Task: estimate the Ziman's formula (on r²SCAN's electron-phonon coupling, with PBEsol's spin-orbit correction) result for orthorhombic Ta2Ge [Pnma, orthorhombic].
Answer: rise of the phonon-limited resistivity with temperature at 300 K 0.357 % per K

Task: estimate the Ziman's formula (on r²SCAN's electron-phonon coupling, with PBEsol's spin-orbit correction) result for tetragonal Mg3TaIr4 [P4/mmm, tetragonal].
Answer: rise of the phonon-limited resistivity with temperature at 300 K 0.360 % per K

Task: estimate the Ziman's formula (on r²SCAN's electron-phonon coupling, with PBEsol's spin-orbit correction) result for tetragonal RaTa7O9 [P4/mmm, tetragonal].
Answer: rise of the phonon-limited resistivity with temperature at 300 K 0.394 % per K

Q: What does Ziman's formula (on r²SCAN's electron-phonon coupling, with PBEsol's spin-orbit correction) give for rhombohedral CaTaN2 [R-3m, rhombohedral]?
A: The rise of the phonon-limited resistivity with temperature at 300 K is 0.387 % per K.

Task: estimate the Ziman's formula (on r²SCAN's electron-phonon coupling, with PBEsol's spin-orbit correction) result for orthorhombic Sc4GeTe3 [Cmmm, orthorhombic].
Answer: rise of the phonon-limited resistivity with temperature at 300 K 0.364 % per K